| compound | space group | system | functional | remark | highest phonon wavenumber at q = 0 (without LO–TO splitting) [cm^-1] |
|---|---|---|---|---|---|
| MgAuIn | F-43m, cubic | - | PET-OMat-S (machine-learned potential) | without LO-TO splitting | 169 |
| HfIr2Ga | I4/mmm, tetragonal | (001) biaxial strain, ε = -2.4% | PET-OMat-S (machine-learned potential) | without LO-TO splitting | 206 |